DFT results

crystal; space group; method; remark; excess of the least direct gap over the band gap by DD-r2SCANH [eV]
BP4S3Br3; P21/m; DD-r²SCANH with spin-orbit coupling; -; 0.03
chalcopyrite BeGeAs2; -; DD-r²SCANH with spin-orbit coupling; -; 0.45
Sr9Cu2Zn4O14; C2/m; DD-r²SCANH with spin-orbit coupling; -; 0.16
orthorhombic LaYO3; Pnma; DD-r²SCANH with spin-orbit coupling; -; 0.02
DyGaO3 (dysprosium orthogallate); Pnma; DD-r²SCANH; 4f levels left out; 0.00
CuCdGaS3; Cm; DD-r²SCANH with spin-orbit coupling; -; 0.00
BaV2O6 (barium metavanadate); C222; DD-r²SCANH with spin-orbit coupling; -; 0.06
BaInAlTe4; I222; DD-r²SCANH with spin-orbit coupling; -; 0.46
Ba3Ti2O7; Fmm2; DD-r²SCANH with spin-orbit coupling; -; 0.12